Computed values

Fm-3m Mg2Ge(110) on top of P42/mnm SnO2(110); r2SCAN+rVV10; work of separation 1.59 J/m²; shortest distance across 1.99 Å; interface dipole -1.50 eV
interface between Cu(001) and LiNbO3(11−20); r2SCAN+rVV10 (remark: this method failed a lab check: a work of adhesion's change between two substrates); work of separation 0.90 J/m²; work of adhesion (at most twice the metal's surface energy) 0.90 J/m²; contact angle 124 degrees
Ir(001) on Pt2Si(112) (ThH2 structure); r2SCAN+rVV10; work of separation 4.28 J/m²; work of adhesion (at most twice the metal's surface energy) 4.28 J/m²; contact angle 78 degrees; spacing 2.10 Å
F-43m InSb(110) on top of Cmc21 ZrGeTe4(010); r2SCAN+rVV10; work of separation 0.18 J/m²; shortest distance across 2.80 Å; interface dipole -0.62 eV